First-principles data

formula	symmetry	theory	calculated electronic band gap [eV]
GaNiLi2O4	P2/m	HSE06	1.8
HgCdS2	P3m1	GW (G0W0@r²SCAN)	1.2